First-principles data

- L12 Pt3Al, +0.8% biaxial strain parallel to (110): HISS+SOC DOS within ~0.2 eV of E_F 0.471 states/eV per atom, Fermi velocity averaged over the Fermi surface 4.282 10⁵ m/s, E(ε) − E(0) 2.255 meV/atom, mean biaxial stress (tension positive) 3.346 GPa
- intermetallic NbGa (Cmcm, orthorhombic): DFT-PBEsol a 3.508 Å, b lattice parameter 9.877 Å, lattice parameter c 3.733 Å, calculated density 8.351 g/cm³, mean nearest-neighbour (NN) spacing 2.527 Å